At the HSE06 level, orthorhombic La2CuPS5 [#46] shows a volume of 21 Å³ per atom.
According to WC, orthorhombic CaLaRhCo [#38] has a magnetic moment of 0.2 μB per atom.
According to PBEsol, CuBiW2O8 [P1] (+1% biaxial strain in the (001) plane) has a longest distance from Cu to its first shell of neighbours of 1.843 Å and a strain normal to the (001) plane of -1.204 %.
According to SG4, hexagonal LaCuTe [#187] has a resistivity times mean free path, ρλ (along c) of 72.21 10⁻¹⁶ Ω m².